[r2SCAN+rVV10] C10H16O4 in P-1: elastic constant (C44) = 8.9 GPa, elastic constant (C55) = 7.6 GPa, elastic constant (C66) = 7.1 GPa, elastic constant (C14) = 3.7 GPa, elastic constant (C15) = 0.7 GPa, elastic constant (C16) = -0.6 GPa
[r²SCAN] Ca3 O9 Si2 Zr1 in P21/c: elastic constant (C46) = -0.1 GPa
[r²SCAN] Ba-Sn compound BaSn5 in Immm: elastic constant (C11) = 78.0 GPa, elastic constant (C12) = 22.4 GPa, elastic constant (C13) = 40.2 GPa, elastic constant (C22) = 75.1 GPa, elastic constant (C23) = 21.4 GPa, elastic constant (C33) = 57.3 GPa
[r²SCAN] Ba-Pt-In compound BaPt2In5 in Immm: elastic constant (C44) = 31.5 GPa, elastic constant (C55) = 33.0 GPa, elastic constant (C66) = 44.2 GPa
[r²SCAN] Eu-Ni-In compound EuNiIn4 in Cmcm: elastic constant (C44) = 32.2 GPa, elastic constant (C55) = 48.4 GPa, elastic constant (C66) = 36.9 GPa
[r²SCAN] As1 Cu3 S2 Se2 in Fmm2: elastic constant (C44) = 41.2 GPa, elastic constant (C55) = 40.3 GPa, elastic constant (C66) = 19.4 GPa
[r²SCAN] SrCa2CuF8 (strontium calcium copper fluoride) in P-1: elastic constant (C44) = 28.9 GPa, elastic constant (C55) = 39.7 GPa, elastic constant (C66) = 25.4 GPa, elastic constant (C14) = 7.0 GPa, elastic constant (C15) = -5.6 GPa, elastic constant (C16) = 10.7 GPa
[r²SCAN] Ti-V-W compound TiV6W in Amm2: elastic constant (C11) = 229 GPa, elastic constant (C12) = 132 GPa, elastic constant (C13) = 114 GPa, elastic constant (C22) = 222 GPa, elastic constant (C23) = 116 GPa, elastic constant (C33) = 241 GPa
[r2SCAN+rVV10] PbSnTe2 (lead tin telluride) in R3m: elastic constant (C11) = 55.6 GPa, elastic constant (C12) = 23.2 GPa, elastic constant (C13) = 17.7 GPa, elastic constant (C33) = 38.9 GPa, elastic constant (C44) = 14.9 GPa, elastic constant (C14) = -5.6 GPa
[r²SCAN] Sc-Ir-Zn compound Sc4Ir3Zn in R-3m: elastic constant (C11) = 243 GPa, elastic constant (C12) = 113 GPa, elastic constant (C13) = 97.6 GPa, elastic constant (C33) = 252 GPa, elastic constant (C44) = 57.3 GPa, elastic constant (C14) = -15.8 GPa
[r²SCAN] AgCuTiS3 in P21/m: elastic constant (C11) = 57.6 GPa, elastic constant (C12) = 39.4 GPa, elastic constant (C13) = 45.5 GPa, elastic constant (C22) = 121 GPa, elastic constant (C23) = 38.0 GPa, elastic constant (C33) = 91.3 GPa
[r2SCAN+rVV10] Ag1 Al1 Se1 Te1 in Cc: elastic constant (C11) = 82.7 GPa, elastic constant (C12) = 35.9 GPa, elastic constant (C13) = 48.6 GPa, elastic constant (C22) = 83.0 GPa, elastic constant (C23) = 48.5 GPa, elastic constant (C33) = 65.5 GPa
[r²SCAN] Ca4PdIn in C2/c (remark: elastically unstable): elastic constant (C46) = 5.2 GPa
[r²SCAN] Pd-Ag-Bi compound Pd4Ag3Bi in I4/mmm (remark: elastically unstable): elastic constant (C11) = 211 GPa, elastic constant (C12) = 58.7 GPa, elastic constant (C13) = 111 GPa, elastic constant (C33) = 173 GPa, elastic constant (C44) = 51.1 GPa, elastic constant (C66) = -5.9 GPa
[r²SCAN] Ti-Ga-Al compound Ti3Ga2Al in Cmmm: elastic constant (C11) = 200 GPa, elastic constant (C12) = 87.9 GPa, elastic constant (C13) = 88.7 GPa, elastic constant (C22) = 200 GPa, elastic constant (C23) = 89.1 GPa, elastic constant (C33) = 200 GPa
[r²SCAN] Ba12Au6Sb (barium gold antimonide) in Im-3: elastic constant (C11) = 32.3 GPa, elastic constant (C12) = 10.5 GPa, elastic constant (C44) = 4.9 GPa
[r²SCAN] As4 Hf1 Ni2 Pd2 Ti2 in Pm: elastic constant (C44) = 68.6 GPa, elastic constant (C55) = 64.4 GPa, elastic constant (C66) = 72.5 GPa, elastic constant (C15) = -1.7 GPa, elastic constant (C25) = 1.5 GPa, elastic constant (C35) = -8.6 GPa
[r²SCAN] TaNi4B2 in Cmmm: elastic constant (C44) = 155 GPa, elastic constant (C55) = 202 GPa, elastic constant (C66) = 154 GPa
[r²SCAN] TiVP (titanium vanadium phosphide) in Pnma: elastic constant (C44) = 140 GPa, elastic constant (C55) = 115 GPa, elastic constant (C66) = 157 GPa
[r²SCAN] Ca-Co-Ga compound CaCo2Ga5 in Immm: elastic constant (C44) = 31.8 GPa, elastic constant (C55) = 39.9 GPa, elastic constant (C66) = 51.8 GPa
[r²SCAN] BaAgMgF6 (barium silver magnesium fluoride) in C2/m: elastic constant (C44) = 25.8 GPa, elastic constant (C55) = 32.9 GPa, elastic constant (C66) = 28.5 GPa, elastic constant (C15) = -3.3 GPa, elastic constant (C25) = -4.7 GPa, elastic constant (C35) = -1.6 GPa
[r²SCAN] Ta-Ir-Al compound Ta2IrAl3 in P63/mmc: elastic constant (C11) = 344 GPa, elastic constant (C12) = 116 GPa, elastic constant (C13) = 130 GPa, elastic constant (C33) = 378 GPa, elastic constant (C44) = 127 GPa
[r²SCAN] Sr3WN3 in P63/m: elastic constant (C11) = 96.7 GPa, elastic constant (C12) = 38.2 GPa, elastic constant (C13) = 41.9 GPa, elastic constant (C33) = 117 GPa, elastic constant (C44) = 37.4 GPa
[r2SCAN+rVV10] I1 P7 Sr2 in P213: elastic constant (C11) = 41.1 GPa, elastic constant (C12) = 30.7 GPa, elastic constant (C44) = 21.1 GPa
[r2SCAN+U] H3 O8 V1 Y3 in P21/m: elastic constant (C46) = 7.8 GPa
[r²SCAN] Bi1 F7 Ga2 O1 in Imm2: elastic constant (C11) = 168 GPa, elastic constant (C12) = 49.2 GPa, elastic constant (C13) = 27.8 GPa, elastic constant (C22) = 160 GPa, elastic constant (C23) = 23.8 GPa, elastic constant (C33) = 103 GPa
[r2SCAN+rVV10] Ba-Sr-Ir compound BaSr3Ir2 in C2/m: elastic constant (C11) = 38.9 GPa, elastic constant (C12) = 11.1 GPa, elastic constant (C13) = 8.0 GPa, elastic constant (C22) = 91.2 GPa, elastic constant (C23) = 16.1 GPa, elastic constant (C33) = 40.3 GPa
[r²SCAN] Ti-Rh-Ir-Pt compound TiRhIrPt in Pmmm: elastic constant (C44) = 201 GPa, elastic constant (C55) = 213 GPa, elastic constant (C66) = 212 GPa
[r²SCAN] Ni3CuO in Pm-3m: elastic constant (C11) = 304 GPa, elastic constant (C12) = 112 GPa, elastic constant (C44) = 44.9 GPa
[r²SCAN] ScRhZn11 in C2/m: elastic constant (C11) = 168 GPa, elastic constant (C12) = 72.4 GPa, elastic constant (C13) = 70.8 GPa, elastic constant (C22) = 150 GPa, elastic constant (C23) = 93.2 GPa, elastic constant (C33) = 161 GPa
[r²SCAN] Sr-La-Zn compound SrLaZn10 in Pmmm: elastic constant (C44) = 27.1 GPa, elastic constant (C55) = 54.1 GPa, elastic constant (C66) = 53.6 GPa
[r²SCAN] Y-In-Al compound Y5InAl2 in I4/mcm: elastic constant (C11) = 111 GPa, elastic constant (C12) = 28.0 GPa, elastic constant (C13) = 42.5 GPa, elastic constant (C33) = 68.1 GPa, elastic constant (C44) = 46.9 GPa, elastic constant (C66) = 41.5 GPa